Computed values

r2SCAN run on B2 TmIr finished: rms electron velocity at the Fermi level = 6.95 10⁵ m/s, intraband plasma frequency for a-axis polarisation = 3.98 eV, intraband plasma frequency for b-axis polarisation = 3.98 eV, intraband plasma frequency for c-axis polarisation = 3.98 eV
r2SCAN run on orthorhombic Lu1 Ni1 in Pnma finished: rms electron velocity at the Fermi level = 4.42 10⁵ m/s, intraband plasma frequency for a-axis polarisation = 4.33 eV, intraband plasma frequency for b-axis polarisation = 4.46 eV, intraband plasma frequency for c-axis polarisation = 3.05 eV